Calculated properties

monoclinic HfO2(010) slab contacted on both sides by TiN(001), with a surplus of 7.5 O atoms nm⁻², Hf atom (bonded to 7 O at 2.01 to 2.81 Å; 3.1 Å into the monoclinic HfO2(010) from the electrode's outer plane) in a stack | PBEsol ΔSCF on r2SCAN geometries (remark: atoms' shifts narrowly missed their lab check; one small model of the interface; the oxide's binding energies are probably too high) | Hf 4f binding energy relative to gas-phase HfF4 (solid referenced to the Fermi level, gas to the vacuum level) -8.83 eV
W(001)/orthorhombic Hf0.5Zr0.5O2/W(001) stack with 6.0 extra O atoms per nm², Hf atom (bonded to 6 O at 1.95 to 2.74 Å and 1 F at 2.23 Å; bonded to the added F; 3.2 Å into the orthorhombic Hf0.5Zr0.5O2 from the electrode's outer plane that the polarization points away from) at F on O's site (1.9 Å into the orthorhombic Hf0.5Zr0.5O2 from the electrode's outer plane that the polarization points away from) in a stack | LAK ΔSCF on r2SCAN geometries (remark: atoms' shifts narrowly missed their lab check; one small model of the interface; the stack has a lower, rebuilt form; the oxide's binding energies are probably too high) | Hf 4f binding energy relative to gas-phase HfF4 (solid referenced to the Fermi level, gas to the vacuum level) -8.43 eV
Hf0.5Zr0.5O2 (orthorhombic) between TiN(111) contacts, Hf atom (bonded to 5 O at 1.99 to 2.63 Å and 2 Ti at 2.94 to 3.65 Å; 2.8 Å into the orthorhombic Hf0.5Zr0.5O2 from the electrode's outer plane that the polarization points away from) in a stack | PBEsol ΔSCF on r2SCAN geometries (remark: atoms' shifts narrowly missed their lab check; one small model of the interface; the stack's own moments are left out; a final state screened by an electron from the metal, up to 1 eV under the poorly screened one; the oxide's binding energies are probably too high) | Hf 4f binding energy relative to gas-phase HfF4 (solid referenced to the Fermi level, gas to the vacuum level) -8.78 eV
Al-doped HfO2/SiO2 on Si(001), mean line of the regular Hf atoms inside the amorphous HfO2 in a stack | r2SCAN ΔSCF on HSE06 geometries (remark: one small model of the interface) | difference of the Hf 4f binding energy from that of gaseous HfF4 (the solid's counted from the valence band maximum of Si, and the gas's from the vacuum level) -7.69 eV